Calculated properties

## intermetallic YScAgCu (F-43m, #216)
HSE06 results
remark: doubtful: it includes the strain energy of another functional's geometry
energy of formation: -0.3 eV per atom

## Zr6Ga2P (P-62m)
PBEsol results
energy of formation: -0.8 eV per atom